## HfO2 (Pca21), Sc on Hf's site next to a vacancy of O, charge +2, spin 1/2, on the O site with 3 Hf at a mean 2.10 Å, about C1 symmetry, nucleus: Hf with 7 O at 2.03 to 2.24 Å, 2.24 Å from the atom with the most spin
PBEsol on HSE06 geometries results
remark: the electron may be partly the host's own
N↑ − N↓ in the atom's Voronoi cell: -0.009 electrons

## HfSiO4 (I41/amd), Ti on Hf's site next to a vacancy of O, charge -1, spin 1/2, about Cs symmetry, nucleus: Ti with 7 O at 2.11 to 2.27 Å, part of the defect and with the most spin
r2SCAN on HSE06 geometries results
N↑ − N↓ in the atom's Voronoi cell: 0.953 electrons

## monoclinic ZrO2 (P21/c), Si on Zr's site next to a vacancy of O, charge -1, spin 1/2, on the O site with 3 Zr at a mean 2.09 Å, about C1 symmetry, nucleus: Si with 2 O at 1.69 to 1.72 Å and 1 Zr at 2.77 Å, part of the defect and with the most spin
hybrid DFT (HSE06) results
N↑ − N↓ in the atom's Voronoi cell: 0.484 electrons
local s-channel spin population (PAW-sphere projection): 0.077 electrons
site-projected net spin of p character (PAW sphere): 0.161 electrons
atomic d spin population ρ_d (PAW sphere): 0.004 electrons

## zinc-blende AsGa (F-43m, No. 216), gold incorporated on the gallium sublattice, charge 0, spin 1, about C3v symmetry, nucleus: Ga with 4 As at 2.43 to 2.46 Å, 3.97 Å from the atom with the most spin, mean of 3 alike
r2SCAN on HSE06 geometries results
remark: the ground state is unsure; sensitive to the k-mesh
N↑ − N↓ in the atom's Voronoi cell: 0.013 electrons

## hexagonal GaN, complex of manganese incorporated on the gallium sublattice and lithium incorporated on the gallium sublattice, charge +1, spin 1/2, about Cs symmetry, nucleus: Mn with 4 N at 1.72 to 1.83 Å, part of the defect and with the most spin
PBEsol on HSE06 geometries results
remark: the ground state is unsure; may not be the lowest state of this charge; may be spin-contaminated
N↑ − N↓ in the atom's Voronoi cell: 1.741 electrons

## rutile SnO2 (P42/mnm), Y on Sn's site, charge 0, spin 1/2, about Cs symmetry, nucleus: Sn with 6 O at 1.99 to 2.15 Å, 2.15 Å from the atom with the most spin
DD-PBE0 on HSE06 geometries results
N↑ − N↓ in the atom's Voronoi cell: -0.006 electrons

## wurtzite AlN (P63mc), Si on Al's site next to Ti on Al's site, charge 0, spin 1, about C1 symmetry, nucleus: Si with 4 N at 1.72 to 1.79 Å, part of the defect, 3.17 Å from the atom with the most spin
PBEsol on HSE06 geometries results
N↑ − N↓ in the atom's Voronoi cell: 0.021 electrons

## diamond (C), substitutional cobalt atom, charge -1, spin 1, about C3v symmetry, nucleus: Co with 4 C at 1.76 Å, part of the defect and with the most spin
hybrid DFT (HSE06) results
N↑ − N↓ in the atom's Voronoi cell: 1.291 electrons
local s-channel spin population (PAW-sphere projection): 0.006 electrons
site-projected net spin of p character (PAW sphere): 0.232 electrons
atomic d spin population ρ_d (PAW sphere): 1.058 electrons

## diamond cubic Si, complex of a substitutional sulfur atom and a substitutional sulfur atom, charge +1, spin 1/2, about D3d symmetry, nucleus: Si with 4 Si at 2.35 to 2.36 Å, 4.51 Å from the atom with the most spin, mean of 6 alike
hybrid DFT (HSE06) results
remark: probably depends on the cell's size; sensitive to the k-mesh
N↑ − N↓ in the atom's Voronoi cell: 0.002 electrons
local s-channel spin population (PAW-sphere projection): 0.001 electrons

## C-type O3Y2, complex of interstitial oxygen and germanium incorporated on the yttrium sublattice, charge +2, spin 1/2, on the Y site with 6 O at a mean 2.28 Å, about C1 symmetry, nucleus: Y with 6 O at 2.21 to 2.41 Å, 2.33 Å from the atom with the most spin
DD-PBE0 on HSE06 geometries results
N↑ − N↓ in the atom's Voronoi cell: -0.006 electrons

## alpha-Al2O3, technetium incorporated on the aluminum sublattice, charge +2, spin 1, about C1 symmetry, nucleus: Tc with 6 O at 1.85 to 1.99 Å, part of the defect and with the most spin
DD-PBE0 on HSE06 geometries results
N↑ − N↓ in the atom's Voronoi cell: 1.571 electrons

## hexagonal La2O3 (P-3m1, No. 164), complex of yttrium incorporated on the lanthanum sublattice and hafnium incorporated on the lanthanum sublattice, charge 0, spin 1/2, about C1 symmetry, nucleus: Hf with 6 O at 2.10 to 2.16 Å, part of the defect, 3.78 Å from the atom with the most spin
r2SCAN on HSE06 geometries results
N↑ − N↓ in the atom's Voronoi cell: 0.003 electrons

## 3C-SiC (F-43m), Mg on Si's site, 3C polytype, charge +1, spin 3/2, about Td symmetry, nucleus: Si with 4 C at 1.88 to 1.89 Å, 3.42 Å from the atom with the most spin, mean of 12 alike
hybrid DFT (HSE06) results
N↑ − N↓ in the atom's Voronoi cell: -0.002 electrons
site-projected net spin of p character (PAW sphere): -0.001 electrons
atomic d spin population ρ_d (PAW sphere): 0.001 electrons

## ordered Hf0.5Zr0.5O2 (Pc, No. 7), complex of lanthanum incorporated on the hafnium sublattice and fluorine incorporated on the oxygen sublattice, polar orthorhombic phase, Hf and Zr in alternate (001) planes, charge +1, spin 1/2, on the O site with 1 Hf and 2 Zr at a mean 2.11 Å, about C1 symmetry, nucleus: La with 7 O at 2.29 to 2.98 Å and 1 F at 2.45 Å, part of the defect, 2.32 Å from the atom with the most spin
r2SCAN on HSE06 geometries results
remark: a lower, rearranged state exists
N↑ − N↓ in the atom's Voronoi cell: 0.033 electrons

## β-N4Si3, complex of titanium incorporated on the silicon sublattice and magnesium incorporated on the silicon sublattice, charge -1, spin 1/2, about C1 symmetry, nucleus: Si with 4 N at 1.72 to 1.74 Å, 1.74 Å from the atom with the most spin, the lower in isotropic coupling's size of 2 such
hybrid DFT (HSE06) results
N↑ − N↓ in the atom's Voronoi cell: 0.006 electrons
local s-channel spin population (PAW-sphere projection): -0.003 electrons
site-projected net spin of p character (PAW sphere): -0.006 electrons
atomic d spin population ρ_d (PAW sphere): 0.008 electrons

## diamond-cubic Ge (Fd-3m, No. 227), complex of interstitial hydrogen and a substitutional tin atom, at the measured lattice, charge 0, spin 1/2, about C3v symmetry, nucleus: Ge with 4 Ge at 2.44 to 2.45 Å and 1 H at 2.77 Å, 3.97 Å from the atom with the most spin, mean of 3 alike
r2SCAN on HSE06 geometries results
remark: this charge is never the stable one; sensitive to the k-mesh
N↑ − N↓ in the atom's Voronoi cell: 0.046 electrons